DFT results

* tetragonal Ni6SbTe2(100) slab in I4mm, d_slab = 7.5 Å: HSE (remark: doubtful: it includes the strain energy of another functional's geometry) E_surf 1.1 J m-2
* orthorhombic FeB4(010) slab in Pnnm, d_slab = 7.9 Å: DFT-LDA (remark: doubtful: it includes the strain energy of another functional's geometry) E_surf 4.2 J m-2
* rhombohedral La2Zr3Zn2(11-20) slab in R3m, d_slab = 7.6 Å: vdW-DF-cx (remark: doubtful: it includes the strain energy of another functional's geometry) E_surf 1.5 J m-2
* orthorhombic TaSn2(010) slab in Fddd, d_slab = 9.8 Å: r²SCAN+SOC (remark: doubtful: it includes the strain energy of another functional's geometry) E_surf 1.3 J m-2
* Tl2HgBr4 in C2/m, (001) surface, 22.2 Å film: DFT-LDA (remark: doubtful: it includes the strain energy of another functional's geometry) E_surf 0.1 J m-2
* AuAsO4 in I-4, (100) surface, 9.0 Å film: HSEsol+SOC (remark: doubtful: it includes the strain energy of another functional's geometry) E_surf 0.4 J m-2
* tetragonal NbNi2Al(110) slab in P4/mmm, d_slab = 5.9 Å: GGA-PBEsol E_surf 2.2 J m-2
* tetragonal Ti3In(100) slab in I4/mmm, d_slab = 4.0 Å: GGA-PBEsol E_surf 1.7 J m-2
* BaGeO3 in P212121, (100) surface, 6.8 Å film: SevenNet-l3i5 (machine-learned potential) E_surf 0.5 J m-2
* Ir2InGa in P4/mmm, (110) surface, 10.5 Å film: r²SCAN E_surf 1.6 J m-2
* monoclinic Ag5Cu3(100) slab in C2/m, d_slab = 13.5 Å: r²SCAN+D3(BJ)-ATM (remark: doubtful: it includes the strain energy of another functional's geometry) E_surf 1.5 J m-2
* ThCr2Si2-type LaCo2P2(101) slab, d_slab = 3.5 Å: GGA-PBEsol E_surf 1.6 J m-2